Computed values

- gaseous Os(OH)2, name: dihydroxoosmium: r2SCAN-D4//ωB97X-D3(BJ) (remark: not checked against measurements; a ground state's spin is unsure; not a one-electron transition, so may not be a spectrum's first strong band) vertical ionization potential 8.17 eV
- [InF3(H2O)3] = [InF3(OH)(H2O)2]⁻ + H⁺ in aqueous solution: r2SCAN-D4/SMD//B3LYP-D4 with 12 explicit outer waters (remark: the same calculation in ωB97M-V/SMD missed its lab check; the method's mean absolute error on like measurements is 2.6 log units) acid dissociation constant (pKa) at 25 °C 8.2